Computed values

## Al4InP4Sb (I-4)
PBEsol results
calculated energy band gap: 1.41 eV

## ScTiZr6Cu4 (I4mm), -2.4% biaxial strain in the (001) plane
HSE06 results
calculated energy band gap: 0.00 eV

## Si₂Ge₃C (Imm2), ε_biax = +1% in the (001) plane
HSE06 results
remark: doubtful
calculated energy band gap: 0.27 eV

## Mg2Ge2As3P (C2)
HSEsol results
calculated energy band gap: 1.70 eV

## ScAl₂ (P6/mmm)
PBEsol results
calculated energy band gap: 0.00 eV
experimental value: ScAl2 (C15 (Cu2Mg type), Fd-3m): band gap = 0 eV (a metal, no gap)

## V2MoMn (F-43m)
HSE06 results
calculated energy band gap: 0.00 eV

## ordered RbLiSe₀.₅Te₀.₅ (P4mm), with the lattice vectors of K₂Li₂SeTe
MS-PBEl results
calculated energy band gap: 3.09 eV

## TiGeO₄ (I4₁/a)
B1WC results
calculated energy band gap: 4.15 eV